1. amorphous In-Zn oxide (In:Zn = 2:1), Zn atom (neighbours O at 1.93, 1.94 and 2.06 Å; H at 1.74 Å; nearest metal Zn at 2.85 Å; 1.74 Å from the defect) at interstitial H (charge -1; as H on metal; nearest metals Zn at 1.7 Å, In at 1.9 Å, Zn at 2.8 Å, Zn at 3.0 Å and Zn at 3.4 Å): HSE06 ΔSCF on r²SCAN geometries (remark: not checked against measurements; a learned potential made the glass; usually not the lowest form at this charge; includes a lasting rearrangement of the glass; without the cell's charged background, about 0.2 eV higher per unit of positive charge) Zn 2p core-level binding energy shift relative to the Zn average in the defect-free film 0.44 eV